First-principles data

Calculations on Pb$_{2}$SnIF$_{5}$ (Cm, monoclinic) with r²SCAN yield a net magnetic moment μ of 0.00 μB per atom.